First-principles data

r2SCAN+rVV10 predicts that orthorhombic CdZnSb₄ (F222) has a total magnetic moment per atom of 0.0 μ_B/atom.

r2SCAN+U predicts that rhombohedral He₂MgNiF₆ (R3̄) has a total magnetic moment per atom of 0.0 μ_B/atom.

PBEsol predicts that Sr3PdGa5 (P-62m) has a total magnetic moment per atom of 0.0 μ_B/atom.

r2SCAN+rVV10 gives rhombohedral Be (beryllium) (R3̄m) a total magnetic moment per atom of 0.0 μ_B/atom.